Calculated properties

| Crystal | Space group | Method | Formation energy [eV/atom] |
|---|---|---|---|
| Hf1 Li1 Se4 Tm1 | P4<sub>1</sub>22 | r²SCAN+rVV10 | -1.8 |
| Cd3 Se2 Te1 | Imm2 | HSE06 | -0.7 |
| HfGeO4 | I41/amd | r2SCAN | -2.8 |
| Fe1 Mg4 P6 Rh6 | Im-3m | r2SCAN | -0.8 |